First-principles data

SrCuScTeSe2 [Cmcm] was studied in r2SCAN+rVV10 (remark: elastically unstable), where its elastic constant C11 equals 123 GPa, its elastic constant C12 equals 34.4 GPa, its elastic constant C13 equals 17.7 GPa, its elastic constant C22 equals 72.0 GPa, its elastic constant C23 equals 22.7 GPa and its elastic constant C33 equals 95.9 GPa.
quadruple perovskite EuCu3Mn4O12 was studied in r2SCAN+U, where its elastic constant C11 equals 348 GPa, its elastic constant C12 equals 147 GPa and its elastic constant C44 equals 103 GPa.
Within r2SCAN+U, WO2F [Pc] is found to have an elastic constant C46 of 1.7 GPa.
Within r2SCAN+U, monoclinic LiVSi2O6 [P2_1/c] is found to have an elastic constant C11 of 223 GPa, an elastic constant C12 of 89.9 GPa, an elastic constant C13 of 52.7 GPa, an elastic constant C22 of 200 GPa, an elastic constant C23 of 45.5 GPa and an elastic constant C33 of 156 GPa.
orthorhombic CaGeF4 [Amm2] was studied in r²SCAN, where its elastic constant C44 equals 24.2 GPa, its elastic constant C55 equals 24.3 GPa and its elastic constant C66 equals 22.0 GPa.
Within r²SCAN, monoclinic La2Ru2Si2C [C2/m] is found to have an elastic constant C44 of 73.7 GPa, an elastic constant C55 of 34.4 GPa, an elastic constant C66 of 57.9 GPa, an elastic constant C15 of 0.7 GPa, an elastic constant C25 of 10.1 GPa and an elastic constant C35 of -24.1 GPa.
Within r²SCAN, orthorhombic La6Ir3O (lanthanum iridium oxide) [Cmc2_1] is found to have an elastic constant C11 of 98.9 GPa, an elastic constant C12 of 38.2 GPa, an elastic constant C13 of 47.5 GPa, an elastic constant C22 of 101 GPa, an elastic constant C23 of 44.8 GPa and an elastic constant C33 of 120 GPa.
trigonal Hg3ZrS2F6 [P-3m1] was studied in r²SCAN, where its elastic constant C11 equals 66.7 GPa, its elastic constant C12 equals 34.0 GPa, its elastic constant C13 equals 25.4 GPa, its elastic constant C33 equals 28.0 GPa, its elastic constant C44 equals 19.1 GPa and its elastic constant C14 equals 5.3 GPa.
Within r2SCAN+rVV10, triclinic C10H24AlN3 [P-1] is found to have an elastic constant C44 of 5.3 GPa, an elastic constant C55 of 6.3 GPa, an elastic constant C66 of 6.4 GPa, an elastic constant C14 of 1.1 GPa, an elastic constant C15 of -0.8 GPa and an elastic constant C16 of 3.2 GPa.
orthorhombic Ba-Mg-In compound Ba3Mg4In4 [Immm] was studied in r²SCAN, where its elastic constant C44 equals 19.0 GPa, its elastic constant C55 equals 22.5 GPa and its elastic constant C66 equals 27.7 GPa.
tetragonal LaRhPdSbAs [P4/nmm] was studied in r²SCAN, where its elastic constant C11 equals 187 GPa, its elastic constant C12 equals 79.1 GPa, its elastic constant C13 equals 92.9 GPa, its elastic constant C33 equals 183 GPa, its elastic constant C44 equals 38.7 GPa and its elastic constant C66 equals 37.5 GPa.
Within r2SCAN+U, monoclinic BaCoF5 (barium cobalt fluoride) [C2/m] is found to have an elastic constant C11 of 86.9 GPa, an elastic constant C12 of 21.6 GPa, an elastic constant C13 of 32.3 GPa, an elastic constant C22 of 154 GPa, an elastic constant C23 of 56.8 GPa and an elastic constant C33 of 118 GPa.
tetragonal CaMnSi (calcium manganese silicide) [P4/nmm] was studied in r²SCAN, where its elastic constant C11 equals 132 GPa, its elastic constant C12 equals 9.4 GPa, its elastic constant C13 equals 37.9 GPa, its elastic constant C33 equals 91.3 GPa, its elastic constant C44 equals 47.6 GPa and its elastic constant C66 equals 49.6 GPa.
Within r2SCAN+rVV10, monoclinic Th(NO3)2(OH)2·2H2O [C2/c] is found to have an elastic constant C11 of 107 GPa, an elastic constant C12 of 36.4 GPa, an elastic constant C13 of 17.0 GPa, an elastic constant C22 of 89.6 GPa, an elastic constant C23 of 34.5 GPa and an elastic constant C33 of 47.0 GPa.
cubic K-Pt compound K2Pt [Fm-3m] was studied in r²SCAN, where its elastic constant C11 equals 30.0 GPa, its elastic constant C12 equals 10.5 GPa and its elastic constant C44 equals 6.7 GPa.
Within r²SCAN, monoclinic Hf3Ni4As4 (hafnium nickel arsenide) [Pm] is found to have an elastic constant C11 of 225 GPa, an elastic constant C12 of 102 GPa, an elastic constant C13 of 101 GPa, an elastic constant C22 of 234 GPa, an elastic constant C23 of 114 GPa and an elastic constant C33 of 266 GPa.
Within r²SCAN, SrCuZn [C2/m] is found to have an elastic constant C11 of 56.6 GPa, an elastic constant C12 of 25.9 GPa, an elastic constant C13 of 28.6 GPa, an elastic constant C22 of 69.3 GPa, an elastic constant C23 of 37.0 GPa and an elastic constant C33 of 72.7 GPa.
Sc2ZrRh3 [P4/mmm] was studied in r²SCAN, where its elastic constant C11 equals 169 GPa, its elastic constant C12 equals 117 GPa, its elastic constant C13 equals 150 GPa, its elastic constant C33 equals 164 GPa, its elastic constant C44 equals 52.8 GPa and its elastic constant C66 equals 54.9 GPa.
KCr(SO4)2 [P-3] was studied in r2SCAN+U, where its elastic constant C15 equals -2.3 GPa.
Within r²SCAN, AlB2-type LuB2 [P6/mmm] is found to have an elastic constant C11 of 447 GPa, an elastic constant C12 of 48.4 GPa, an elastic constant C13 of 70.7 GPa, an elastic constant C33 of 375 GPa and an elastic constant C44 of 185 GPa.
Within r²SCAN, orthorhombic Sr-Mg-Pd compound Sr3Mg4Pd4 [Immm] is found to have an elastic constant C44 of 20.7 GPa, an elastic constant C55 of 24.8 GPa and an elastic constant C66 of 32.8 GPa.
monoclinic Ca3IrC4 (calcium iridium carbide) [C2/m] was studied in r²SCAN, where its elastic constant C11 equals 171 GPa, its elastic constant C12 equals 18.8 GPa, its elastic constant C13 equals 76.9 GPa, its elastic constant C22 equals 113 GPa, its elastic constant C23 equals 47.1 GPa and its elastic constant C33 equals 115 GPa.
orthorhombic ordered ZnSn0.5Si0.5N2 [Pmn2_1] was studied in r²SCAN, where its elastic constant C11 equals 332 GPa, its elastic constant C12 equals 126 GPa, its elastic constant C13 equals 93.8 GPa, its elastic constant C22 equals 304 GPa, its elastic constant C23 equals 98.2 GPa and its elastic constant C33 equals 361 GPa.
Within r²SCAN, rhombohedral Mg-Rh-Ag-Au compound Mg4RhAgAu2 [R-3m] is found to have an elastic constant C11 of 165 GPa, an elastic constant C12 of 70.3 GPa, an elastic constant C13 of 55.0 GPa, an elastic constant C33 of 166 GPa, an elastic constant C44 of 30.6 GPa and an elastic constant C14 of -23.9 GPa.
monoclinic Cu2CdSnSe2S2 [C2] was studied in r²SCAN, where its elastic constant C46 equals -1.2 GPa.
cubic Er-Pd-Ga compound Er4PdGa12 [Im-3m] was studied in r²SCAN, where its elastic constant C11 equals 168 GPa, its elastic constant C12 equals 50.9 GPa and its elastic constant C44 equals 61.4 GPa.
cubic CoSnSb (cobalt tin antimonide) [F-43m] was studied in r²SCAN, where its elastic constant C11 equals 177 GPa, its elastic constant C12 equals 68.6 GPa and its elastic constant C44 equals 16.2 GPa.
Within r²SCAN, tetragonal Rh-Cu-In compound Rh3CuIn2 [P4/mmm] is found to have an elastic constant C11 of 236 GPa, an elastic constant C12 of 156 GPa, an elastic constant C13 of 150 GPa, an elastic constant C33 of 264 GPa, an elastic constant C44 of 97.4 GPa and an elastic constant C66 of 105 GPa.
tetragonal SrRh4Ge6 (strontium rhodium germanide) [I-42m] was studied in r²SCAN, where its elastic constant C11 equals 239 GPa, its elastic constant C12 equals 63.6 GPa, its elastic constant C13 equals 82.4 GPa, its elastic constant C33 equals 270 GPa, its elastic constant C44 equals 76.5 GPa and its elastic constant C66 equals 19.7 GPa.
tetragonal ordered In0.5Al0.5Se [I4/mcm] was studied in r2SCAN+rVV10, where its elastic constant C11 equals 68.0 GPa, its elastic constant C12 equals 25.0 GPa, its elastic constant C13 equals 13.9 GPa, its elastic constant C33 equals 101 GPa, its elastic constant C44 equals 28.2 GPa and its elastic constant C66 equals 19.6 GPa.
Within r²SCAN, monoclinic Fe-Co compound FeCo6 [C2/m] is found to have an elastic constant C44 of 148 GPa, an elastic constant C55 of 128 GPa, an elastic constant C66 of 73.2 GPa, an elastic constant C15 of 18.7 GPa, an elastic constant C25 of 28.2 GPa and an elastic constant C35 of -46.9 GPa.
Within r²SCAN, orthorhombic Ti-Ru-Sn compound Ti5Ru6Sn [Immm] is found to have an elastic constant C44 of 103 GPa, an elastic constant C55 of 147 GPa and an elastic constant C66 of 105 GPa.